Task: estimate the SCAN result for 3C-SiC [F-43m] (remark: doubtful: it includes the strain energy of another functional's geometry).
Answer: ΔE relative to R3m -725.5 meV per atom

Q: What does GGA-PBEsol give for BiMnO3 [Pm-3m] (remark: doubtful: it includes the strain energy of another functional's geometry)?
A: The ΔE relative to R3m is 84.05 meV per atom.

Task: estimate the GGA-PBE result for BN [P-6m2] (remark: doubtful: it includes the strain energy of another functional's geometry).
Answer: ΔE relative to R3m 0.01 meV per atom

Task: estimate the MACE-MPA-0 (machine-learned potential) result for 2H-CuAlO2.
Answer: ΔE relative to R3m -414.4 meV per atom